Calculated properties

Cl loss from SiH₂Cl₂* to form SiH₂Cl* and Cl* on the Si-terminated (111) facet of C54-type TiSi₂ already bearing 5.9 I adatoms per nm², slab cell with a surface area of 1.36 nm² by r²SCAN+rVV10//rev-vdW-DF2 (remark: the same calculation in rev-vdW-DF2 missed its lab check on clean surfaces' barriers; the layer has a lower arrangement that the search missed; the surface itself rearranges; counts from the reactant's rearranged layer; the saddle is mainly another motion than the bond's breaking; it binds differently on the clean surface; the clean surface's value is doubtful) => change in apparent activation energy relative to the clean surface, both measured from the gas phase 1.24 eV
cleavage of SiH₃Cl* into SiH₃* and Cl* on the (111) face of Ni/Si-terminated NiSi predosed with 1.9 acac per square nanometre, 1.54 nm² cell, acac: acetylacetonate by r²SCAN+rVV10//rev-vdW-DF2 (remark: the same calculation in rev-vdW-DF2 missed its lab check on clean surfaces' barriers; the clean surface was searched harder than the layer; getting through the layer probably has a higher barrier; the clean surface's cell may differ in width; it binds differently on the clean surface) => change in apparent activation energy relative to the clean surface, both measured from the gas phase -0.49 eV
reaction Ir(CH2CHCHCH2)(Cp)* + O* → Ir(CH2CHCHCH2)* + cyclo[CH(O)CHCHCHCH]* on Ir(211) precovered with 7.7 O per nm², slab cell with a surface area of 1.82 nm² by rev-vdW-DF2 (remark: this method missed its lab check on clean surfaces' barriers; the path's real top is probably higher; the clean surface's value is doubtful; the clean surface was searched harder than the layer; only an estimate, as no saddle converged; the clean surface's cell may differ in width; it binds differently on the clean surface) => change in apparent activation energy relative to the clean surface, both measured from the gas phase 4.13 eV
reaction AlI₃* → AlI₂* + I* on Al/Ni-terminated NiAl(110) precovered with 3.7 (Cp) per nm², slab cell with a surface area of 1.64 nm² by rev-vdW-DF2 (remark: this method missed its lab check on clean surfaces' barriers; the barrier may be too high, as the path starts above the reactants' lowest state; the saddle has no imaginary mode on a rigid slab; it binds differently on the clean surface; the clean surface's cell may differ in width; the clean surface's value is doubtful) => change in apparent activation energy relative to the clean surface, both measured from the gas phase 2.27 eV
reaction SiH₂Cl₂* → SiHCl₂* + H* on Si-terminated CoSi₂(111) precovered with 3.4 acac per nm², 1.49 nm² cell, acac: acetylacetonate by r²SCAN+rVV10//rev-vdW-DF2 (remark: the same calculation in rev-vdW-DF2 missed its lab check on clean surfaces' barriers; the layer has a lower arrangement that the search missed; the surface itself rearranges; counts from the reactant's rearranged layer; the top may be too high, as its layer is in a higher form than the reactant's; the clean surface's cell may differ in width; the clean surface's value is doubtful) => change in apparent activation energy relative to the clean surface, both measured from the gas phase 1.94 eV
reaction MoO₂(acac)2* → MoO(acac)2* + O* on Mo(110) precovered with 24.0 B per nm², 1.75 nm² cell, acac: acetylacetonate by rev-vdW-DF2 (remark: this method missed its lab check on clean surfaces' barriers; the barrier may be too high, as the path starts above the reactants' lowest state; the search may have missed a lower arrangement of the layer; it binds differently on the clean surface) => change in apparent activation energy relative to the clean surface, both measured from the gas phase 4.24 eV
reaction Ni(CH2CHCH2)(Cp)* → Ni(Cp)* + CH2CHCH2* on Si-terminated NiSi2(111) precovered with 7.8 Cl per nm², slab cell with a surface area of 1.15 nm² by optB88-vdW//rev-vdW-DF2 (remark: the same calculation in rev-vdW-DF2 missed its lab check on clean surfaces' barriers; the surface itself rearranges; the layer rearranges into a higher form than its reference, and a lower one may exist; it binds differently on the clean surface) => change in apparent activation energy relative to the clean surface, both measured from the gas phase 2.49 eV
MoCl₅* + Si* → MoCl₄* + SiCl* on Mo₃Si(110) (Si termination, precovered with 8.9 Si per nm²), slab cell with a surface area of 1.35 nm² by RPBE//rev-vdW-DF2 => change in apparent activation energy relative to the clean surface, both measured from the gas phase 0.93 eV